optB88-vdW predicts that tetragonal Re$_{3}$Ge [I4/mmm] has an electronic DOS in a window of about ±0.2 eV centered on the Fermi energy of 1.144 states/eV per atom and an average Fermi velocity of 4.017 10⁵ m/s.